Q: What does r2SCAN+rVV10 give for one Al atom adsorbed on the Ta(110) slab with an applied equibiaxial tensile strain of 1.5%?
A: The distance to the nearest Ta atom (at the easiest hop's saddle) is 2.62 Å, the height above the clean surface's outermost atom (at the easiest hop's saddle) is 2.03 Å, the Bader charge (at the easiest hop's saddle) is 0.08 e and the magnitude of its Hirshfeld spin moment (at the easiest hop's saddle) is 0.00 μB.